{"compound": "3C-SiC", "space_group": "F-43m", "method": "GFN1-xTB (tight binding)", "energy relative to the P3m1 phase [meV/atom]": -18.95}